With HSE06, we obtain for an interstitial H atom adjacent to Al-site Hf in theta-alumina (charge -1, spin 1/2, on the Al site with 6 O at a mean 1.93 Å, about Cs symmetry, nucleus: O with 3 Al at 1.86 to 1.94 Å and 1 Hf at 2.10 Å, 2.1 Å from the atom with the most spin) an isotropic ¹⁷O hyperfine coupling a of -55.1 MHz, an axial ¹⁷O hyperfine coupling b (A∥ = a + 2b) of -11.6 MHz, a quadrupole coupling eQVzz/h of ¹⁷O of 1.70 MHz, a field-gradient asymmetry η of 0.59, a net spin on the atom (in its Voronoi cell) of 0.092 electrons and a net s spin on the atom (in its PAW sphere) of 0.006 electrons.

Calculations on an interstitial N atom adjacent to Hf-site Ti in baddeleyite-type hafnium oxide (charge 0, spin 1/2, about C1 symmetry, nucleus: O with 1 Ti at 1.94 Å and 2 Hf at 2.05 to 2.11 Å, 2.94 Å from the atom with the most spin) with HSE06 (remark: this charge is never the stable one) yield an isotropic ¹⁷O hyperfine coupling a of -5.58 MHz, an axial ¹⁷O hyperfine coupling b (A∥ = a + 2b) of -2.89 MHz, a net spin on the atom (in its Voronoi cell) of 0.014 electrons, a net s spin on the atom (in its PAW sphere) of 0.001 electrons and a net p spin on the atom (in its PAW sphere) of 0.013 electrons.

Calculations on Zr-site Sc in monoclinic zirconia (charge 0, spin 1/2, about C1 symmetry, nucleus: O with 3 Zr at 2.05 to 2.21 Å, 2.7 Å from the atom with the most spin) with PBEsol on HSE06 geometries (remark: a lower, rearranged state exists) yield an isotropic ¹⁷O hyperfine coupling a of -6.90 MHz, an axial ¹⁷O hyperfine coupling b (A∥ = a + 2b) of -13.0 MHz, a quadrupole coupling eQVzz/h of ¹⁷O of -1.51 MHz and a net spin on the atom (in its Voronoi cell) of 0.084 electrons.